Computed values

According to r2SCAN, SbB$_4$As$_3$O$_{16}$ (I$\bar{4}$) has a density of 3.77 g/cm³, an energy above competing phases of 50 meV/atom and a cohesive energy of 5.19 eV/atom.
According to r2SCAN+rVV10, CaTbAlTe$_4$ (Pnma) has a density of 5.02 g/cm³ and an energy above competing phases of 29 meV/atom.
At the r2SCAN level, W6Th2BaSi6C3 (#123) shows a density of 10.65 g/cm³, an energy above competing phases of 50 meV/atom, a cohesive energy of 6.60 eV/atom and a states at Fermi level of 0.36 per eV per atom.
According to r2SCAN, NiCr$_2$Te$_3$ (R$\bar{3}$c) has a density of 6.88 g/cm³, an energy above competing phases of 118 meV/atom, a cohesive energy of 3.34 eV/atom and a states at Fermi level of 0.46 per eV per atom.
At the r2SCAN level, ordered BaTe$_{0.5}$Se$_{2.5}$ (Cmm2) shows a density of 5.56 g/cm³, an energy above competing phases of 8 meV/atom and a cohesive energy of 3.62 eV/atom.
At the r2SCAN level, Zr$_3$Zn$_3$O (Fd$\bar{3}$m) shows a density of 7.32 g/cm³, an energy above competing phases of 14 meV/atom, a cohesive energy of 4.54 eV/atom and a states at Fermi level of 0.60 per eV per atom.
At the HSEsol level, Ag16In16PSe15S15At (P1) shows a density of 5.52 g/cm³ and an energy above competing phases of 18 meV/atom.
According to r2SCAN+rVV10, CsTi$_2$Nb$_4$Sb$_6$ (C2/m) has a density of 6.53 g/cm³, an energy above competing phases of 67 meV/atom, a cohesive energy of 4.60 eV/atom and a states at Fermi level of 0.54 per eV per atom.
According to r2SCAN, CaCdZnAs$_2$ (P3m1) has a density of 5.39 g/cm³, an energy above competing phases of 36 meV/atom and a cohesive energy of 2.81 eV/atom.
At the r2SCAN+rVV10 level, MgSc$_6$In$_7$Te$_{14}$ (R$\bar{3}$) shows a density of 5.74 g/cm³, an energy above competing phases of 27 meV/atom, a cohesive energy of 3.83 eV/atom and a states at Fermi level of 0.08 per eV per atom.
At the r2SCAN level, La$_2$TiWO$_7$Cl$_2$ (P4$_2$/m) shows a density of 5.37 g/cm³, an energy above competing phases of 126 meV/atom and a cohesive energy of 6.34 eV/atom.
According to r2SCAN, Ba6Zn2Ta3WO18 (I4/mmm) has a density of 7.94 g/cm³, an energy above competing phases of 34 meV/atom and a cohesive energy of 6.25 eV/atom.
According to optB88-vdW, Er9Zr2Co2Ni6Bi11 (C2) has a density of 10.47 g/cm³, an energy above competing phases of 41 meV/atom and a states at Fermi level of 0.09 per eV per atom.
At the r2SCAN+rVV10 level, Ba$_7$Ti$_4$O$_{15}$ (I4/mmm) shows a density of 6.08 g/cm³, an energy above competing phases of 29 meV/atom and a cohesive energy of 6.35 eV/atom.
According to r2SCAN, Ba5O4Te (Cmmm) has a density of 5.38 g/cm³ and a cohesive energy of 5.00 eV/atom.
At the r2SCAN level, Mg$_{15}$Si (P$\bar{6}$m2) shows a density of 1.87 g/cm³, an energy above competing phases of 68 meV/atom, a cohesive energy of 1.87 eV/atom and a states at Fermi level of 0.42 per eV per atom.
According to PBEsol, Ti5BSb3 (P63/mcm) has a density of 6.95 g/cm³, an energy above competing phases of -3 meV/atom and a states at Fermi level of 0.43 per eV per atom.
At the r2SCAN+rVV10 level, Li$_2$GdSiN$_3$ (C2/m) shows a density of 4.61 g/cm³, an energy above competing phases of 171 meV/atom and a cohesive energy of 5.01 eV/atom.
According to r2SCAN+rVV10, CdInCl$_3$ (Pnma) has a density of 4.31 g/cm³, an energy above competing phases of -9 meV/atom and a cohesive energy of 2.85 eV/atom.
At the r2SCAN level, NbMo$_6$S$_8$ (P1) shows a density of 5.45 g/cm³, an energy above competing phases of 22 meV/atom and a cohesive energy of 5.09 eV/atom.
According to r2SCAN+rVV10, BaSiTeO6 (P312) has a density of 5.19 g/cm³ and a cohesive energy of 5.31 eV/atom.
According to r2SCAN, Ba$_3$Al$_4$Sb$_2$Si$_4$O$_{22}$ (P$\bar{3}$) has a density of 3.91 g/cm³, an energy above competing phases of 2 meV/atom and a cohesive energy of 6.02 eV/atom.
At the r2SCAN level, MgBeAl2Si2N6 (P21) shows a density of 3.15 g/cm³ and a cohesive energy of 5.64 eV/atom.
At the r2SCAN+D4 level, Ta$_5$SeS$_2$ (P4/nmm) shows a density of 12.05 g/cm³, an energy above competing phases of 86 meV/atom and a states at Fermi level of 0.47 per eV per atom.
At the r2SCAN level, TlBaI$_3$ (Cmcm) shows a density of 5.03 g/cm³ and a cohesive energy of 3.10 eV/atom.
At the r2SCAN level, Bi$_2$ZnSnO$_8$ (C2/c) shows a density of 8.18 g/cm³, an energy above competing phases of 65 meV/atom and a cohesive energy of 3.90 eV/atom.
According to r2SCAN+rVV10, HfTa3Sn2C3 (P3m1) has a density of 12.52 g/cm³, an energy above competing phases of 80 meV/atom, a cohesive energy of 7.42 eV/atom and a states at Fermi level of 0.31 per eV per atom.
At the r2SCAN+rVV10 level, B4As3S4 (P-3) shows a density of 3.41 g/cm³, an energy above competing phases of 12 meV/atom and a cohesive energy of 4.59 eV/atom.
According to r2SCAN, Fe$_{13}$Pt$_3$ (Amm2) has a density of 10.76 g/cm³, an energy above competing phases of 33 meV/atom, a cohesive energy of 4.99 eV/atom and a states at Fermi level of 0.53 per eV per atom.
According to r2SCAN, ScNi$_4$Ge$_2$ (P4$_2$/mnm) has a density of 7.64 g/cm³, an energy above competing phases of 24 meV/atom, a cohesive energy of 4.83 eV/atom and a states at Fermi level of 0.89 per eV per atom.
At the r2SCAN level, Cs$_6$CaV$_2$O$_8$Te (P$\bar{3}$m1) shows a density of 3.83 g/cm³, an energy above competing phases of -24 meV/atom and a cohesive energy of 4.62 eV/atom.
At the r2SCAN+U level, Li3VO4 (I-43m) shows a density of 3.38 g/cm³ and an energy above competing phases of 72 meV/atom.